Simulation summary

| formula | case | functional | remark | result |
|---|---|---|---|---|
| reaction CoCp(CO)2* → CoCp(CO)* + CO* on Co/Si-terminated CoSi(100) | - | harmonic transition-state theory on optB88-vdW//rev-vdW-DF2 | the same calculation in rev-vdW-DF2 missed its lab check on barriers | log10 of the forward rate constant in s⁻¹ (200 °C) 9.3; log10 of the forward rate constant in s⁻¹ (300 °C) 9.9; log10 of the forward rate constant in s⁻¹ (400 °C) 10.3; log10 of the backward rate constant in s⁻¹ (300 °C, per site at unit coverages) -0.5; log10 of the reaction probability per collision from the gas (300 °C) 0.0 |
| bare TiN(100) slab | reaction BuSH → SBu* + H* (by S-H scission, with the H going to the surface's N; BuSH = butanethiol), 1.16 nm² supercell, gas pressure 10 Pa | transition-state theory on rev-vdW-DF2//r2SCAN+rVV10 | this method missed its lab check on sticking probabilities; the product can fall back, so it assumes a further step that takes 1 s; with estimated vibrations | log10 of the net rate per site in s⁻¹, ignoring competing reactions (150 °C) -3.7; log10 of the net rate per site in s⁻¹, ignoring competing reactions (250 °C) -5.6; log10 of the net rate per site in s⁻¹, ignoring competing reactions (350 °C) -6.8; log10 of the net rate per site in s⁻¹, ignoring competing reactions (450 °C) -7.7 |
| the reaction SiClI3* → SiClI2* + I* on Si-terminated CoSi2(111) | - | harmonic transition-state theory on r2SCAN+rVV10//rev-vdW-DF2 | the same calculation in rev-vdW-DF2 missed its lab check on barriers | log10 of the forward rate constant in s⁻¹ (200 °C) 9.1; log10 of the forward rate constant in s⁻¹ (300 °C) 9.8; log10 of the forward rate constant in s⁻¹ (400 °C) 10.3; log10 of the backward rate constant in s⁻¹ (300 °C, per site at unit coverages) -4.7; log10 of the reaction probability per collision from the gas (300 °C) -2.1 |
| reaction cyclo[CH2CH2CH2CHCH2CH2CHCH]* → cod* + H* on Si-terminated IrSi(011) (axes b < a < c) | cod: 1,5-cyclooctadiene | r2SCAN+rVV10//rev-vdW-DF2 | not checked against measurements | reaction energy (each species adsorbed separately) 0.23 eV |
| amorphous phase of In-Ga-Zn-O with 3:2:1 cation stoichiometry | O atom (bonded to 2 Ga; 3.74 Å from the defect) at an O vacancy holding two H (charge +2; as one H on metal and a hydroxyl; the missing O was bonded to 2 In, 1 Ga and 1 Zn; nearest metals Ga at 1.9 Å, Zn at 2.4 Å, In at 2.7 Å, In at 3.0 Å and In at 3.7 Å) | LAK on r2SCAN geometries | such values missed their lab check; a learned potential made the glass | quadrupole coupling C_Q of ¹⁷O 5.06 MHz |
| H2O adsorbed on Al-terminated RuAl(100) | - | detailed balance with unit sticking on r2SCAN+rVV10//rev-vdW-DF2 | the same calculation in rev-vdW-DF2 missed its lab check on binding energies | log10 of the desorption rate constant in s⁻¹ (200 °C) 8.6; log10 of the desorption rate constant in s⁻¹ (300 °C) 9.7; log10 of the desorption rate constant in s⁻¹ (400 °C) 10.4 |
| the gas-phase dissociative ionization e⁻ + AlMe2(SH) → AlMe2⁺ + SH + 2 e⁻ | - | ωB97M-V//ωB97X-D3(BJ) | not checked against measurements | thermochemical threshold energy at 0 K 10.28 eV |
| reaction VOCl3(g) + e⁻ → VOCl2⁺(g) + Cl(g) + 2e⁻ | - | PBE0-D3(BJ)//ωB97X-D3(BJ) | not checked against measurements | thermochemical threshold energy at 0 K 13.16 eV |
| Al(CH3CH(CH2)CH3)Cl on the Al/Co-terminated CoAl(110) surface | - | rev-vdW-DF2 | this method missed its lab check | formation energy (against Al(s), CH4(g), HCl(g) and H2(g)) -0.45 eV |
| AlN | Pd(Al), charge state 0, 3 unpaired spins, defect concentration 1e20 cm⁻³, isotropic average | HSE06 (partly with r2SCAN force constants) + T-matrix and Boltzmann transport | the same calculation in r2SCAN missed its lab check; leaves out scattering by the defect's spin or reorientation | lattice thermal conductivity at 300 K (with only the defect's mass change) 148 W/(m K); lattice thermal conductivity at 300 K (with only the defect's force-constant change) 203 W/(m K) |
| beta-Si3N4 | Al(Si), charge 0, spin 1/2, about Cs symmetry, nucleus: Si with 4 N at 1.72 to 1.77 Å, 1.77 Å from the atom with the most spin, mean of 2 alike | DFT-HSE06 | the isotropic part lacks core polarization | principal ²⁹Si hyperfine value (smallest in size) 24.7 MHz; principal ²⁹Si hyperfine value (middle in size) 24.8 MHz; principal ²⁹Si hyperfine value (largest in size) 25.4 MHz |
| amorphous In2O3 | O atom (bonded to 3 In; 3.13 Å from the defect) at interstitial H (charge -1; as a hydroxyl; nearest metals In at 2.6 Å, In at 2.7 Å, In at 2.8 Å, In at 2.9 Å and In at 3.0 Å) | DFT-r2SCAN | not checked against measurements; a learned potential made the glass; metals trap two of the electrons, and in HSE06 such forms are almost never as stable as charge +1; includes a lasting rearrangement of the glass; without the cell's charged background, about 0.2 eV higher per unit of positive charge; with the core hole its sign may differ | initial-state O 1s binding-energy shift (relative to its element's mean in the defect-free film) -0.13 eV; initial-state O 1s binding-energy shift (relative to the same atom without the defect) -0.12 eV |